compound; space group; case; method; remark; result; measured
K₂CaWO₂(PO₄)₂; C2, No. 5; -; DFT-HSE06; -; calculated direct gap Eg^dir 4.79 eV; -
La₈Sn₅Bi; I-4, No. 82; (001) face; r²SCAN+rVV10; -; γ_surf 1.05 J m⁻²; -
TiWSi; P-62m; no spin; DFT-r2SCAN; -; E_form -0.49 eV atom⁻¹; -
Cs₂₄Pr₇ScO₂₄; Cm, No. 8; -; r²SCAN0; 4f levels left out; calculated energy gap 4.18 eV; -
Nd8MnGa7O24; P-1; -; r²SCAN+U; -; crystallographic density Dx 7.42 g cm⁻³; -
Ta₆S; P-1, No. 2; H at an interstitial site; DFT-r2SCAN; -; "single-atom hydrogen binding energy in the host 0.36 eV; relaxation volume Ω_rel of an interstitial hydrogen atom 1.6 Å3; net spin moment change of the simulation cell after inserting one hydrogen atom 0.00 μ_B"; -
LaGeSi; I4₁md, No. 109; -; DFT-r2SCAN; -; average volume per atom 22.9 Å3/atom; -
Ba₂₄Mn₇GaO₄₀; I-4m2, No. 119; -; r²SCAN+U; -; E_form -2.65 eV atom⁻¹; -
ordered In₀.₂₅Ga₀.₇₅N; Cm, No. 8; vanadium substituting for Ga; r²SCAN, against HSE06's band edges; -; "donor ionization energy ΔED from the conduction band edge 0.22 eV; trap depth of the deepest defect level, relative to the nearest band edge 0.90 eV"; -
RhSi; Pnma; -; r²SCAN, from the elastic constants; -; "vL (polycrystal) 6.65 km s⁻¹; shear-wave speed in the polycrystal 3.63 km s⁻¹; elastic Debye temperature 500 K"; -
Zr₂ON₂; Ibca, No. 73; -; DFT-HSE06; -; "calculated direct gap Eg^dir 2.89 eV; calculated band gap including spin-orbit coupling 2.73 eV"; -
Sc₃Ni₂; P4/mbm, No. 127; (100) face, non-spin-polarized; DFT-r2SCAN; -; work function Φ 3.28 eV; -
SrTa₂O₆; Pnma, No. 62; -; DFT-HSE06; -; calculated direct gap Eg^dir 4.91 eV; band gap 4.4 eV (orthorhombic)
spinel ZnSc₂Se₄; -; (100) face; r²SCAN+rVV10; -; "electron affinity (semilocal DFT) 5.43 eV; ionisation potential from a semi-local functional 5.90 eV"; -
Ca₃MoO₆; R-3, No. 148; Cl at an interstitial site; r²SCAN, against HSE06's band edges; -; "donor ionization energy ΔED from the conduction band edge 1.62 eV; energy of the defect's acceptor level (E_VBM = 0) 2.40 eV; trap depth of the deepest defect level, relative to the nearest band edge 1.62 eV"; -
Cu2CdGeTe2Se2; C2; interstitial Ag; a hydrogen-like model (on r²SCAN+rVV10's band mass); a hydrogen-like estimate; "donor ionization energy ΔED from the conduction band edge 0.01 eV; trap depth of the deepest defect level, relative to the nearest band edge 0.01 eV"; -
Sc₁₆Zr₄₈C; I4/mmm, No. 139; non-spin-polarized; DFT-r2SCAN; -; E_form 0.04 eV atom⁻¹; -
HfTaAl₆; P4/mmm, No. 123; (112) face; DFT-r2SCAN; -; work function Φ 4.13 eV; -
Ca₆RuO₇(OH); I4mm, No. 107; -; DFT-r2SCAN; -; calculated energy gap 0.92 eV; -
Co₇Ga₃; C2/m, No. 12; C at an interstitial site; DFT-r2SCAN; -; "single-atom carbon binding energy in the host -1.10 eV; relaxation volume Ω_rel of an interstitial carbon atom 6.5 Å3; net spin moment change of the simulation cell after inserting one carbon atom -1.4 μ_B"; -
MoZnAl₂; I4/mmm, No. 139; -; DFT-r2SCAN; -; "ħω_p (minimum over directions) 2.02 eV; maximum plasma frequency over all directions 2.07 eV; plasma frequency along the a axis 2.07 eV; b-axis plasma energy ħω_p 2.07 eV; plasma frequency ωp along c 2.02 eV; root mean square Fermi velocity 5.82 10⁵ m/s"; -
AgIn₃₂As₇P₂₄; Cmm2, No. 35; -; r²SCAN+rVV10; -; magnetic moment per atom 0.00 μ_B/atom; -
ZrPt₂Cu; Pmmn, No. 59; -; DFT-r2SCAN; -; "crystallographic density Dx 14.40 g cm⁻³; formation energy with respect to competing phases -24 meV per atom; cohesive energy per atom 6.12 eV atom⁻¹; DOS at the Fermi level 0.35 per eV per atom"; -
Zr₂Zn₃Ga; R-3m, No. 166; (02-21) face; DFT-r2SCAN; -; work function Φ 4.01 eV; -